{"compound": "gas-phase oxidative addition NbCp(CO)3 + Si2H6 → Nb(SiH3)2Cp(CO)3", "method": "PBE0-D3(BJ)//ωB97X-D3(BJ)", "remark": "the same calculation in ωB97M-V missed its lab check on activation energies", "enthalpy of the singlet transition state relative to the separated reactants at 298 K [kJ mol⁻¹]": -33.9}
{"compound": "the gas-phase reaction RuHBr2 → RuBr + HBr", "method": "ωB97M(2)//PBE0-D3(BJ)", "remark": "not checked against measurements; the saddle lies below the separated products", "single-step barrier height in enthalpy at 298 K [kJ mol⁻¹]": 130.9}
{"compound": "gas-phase reaction Pt(MeCp)Me3 + SiH4 → Pt(MeCp)HMe2 + SiH3Me", "method": "ωB97M-V//PBE0-D3(BJ)", "remark": "not checked against measurements; oxidative addition wasn't searched", "ΔH‡ (298 K), one step, relative to separated reactants [kJ mol⁻¹]": 172.9, "one-step Gibbs free energy barrier at 298 K and 1 bar relative to the separated reactants [kJ mol⁻¹]": 220, "one-step Gibbs free energy barrier at 500 K and 1 bar relative to the separated reactants [kJ mol⁻¹]": 253, "one-step Gibbs free energy barrier at 700 K and 1 bar relative to the separated reactants [kJ mol⁻¹]": 285}
{"compound": "gas-phase reaction CH3C(O)OH + Si(OCH3)(OSiH3)3 → Si(OH)(OSiH3)3 + CH3OC(CH3)O", "system": "second reactant: a molecular model of a methoxy group; surface modeled: silica", "method": "PBE0-D3(BJ)//ωB97X-D3(BJ)", "remark": "not checked against measurements", "enthalpy of the singlet transition state relative to the separated reactants at 298 K [kJ mol⁻¹]": 237.6}
{"compound": "NbF5 + Si2Cl6 → Nb(SiCl3)F4 + SiCl3F (silylation, gas phase)", "method": "PBE0-D3(BJ)//ωB97X-D3(BJ)", "remark": "not checked against measurements", "enthalpy of the singlet transition state relative to the separated reactants at 298 K [kJ mol⁻¹]": 123.5}
{"compound": "TiF4 + SiHCl3 → Ti(SiCl3)F3 + HF (silylation, gas phase)", "method": "PBE0-D3(BJ)//ωB97X-D3(BJ)", "remark": "not checked against measurements", "enthalpy of the singlet transition state relative to the separated reactants at 298 K [kJ mol⁻¹]": 200.6}
{"compound": "gas-phase reaction AlEtCl2 → AlHCl2 + C2H4", "method": "ωB97M(2)//PBE0-D3(BJ)", "remark": "the same calculation in ωB97M-V missed its lab check", "single-step barrier height in enthalpy at 298 K [kJ mol⁻¹]": 159.7}
{"compound": "the gas-phase reaction SnMe3(NHiPr) → SnHMe3 + HN=CMe2", "method": "r2SCAN-D4//PBE0-D3(BJ)", "remark": "not checked against measurements", "single-step barrier height in enthalpy at 298 K [kJ mol⁻¹]": 212.6}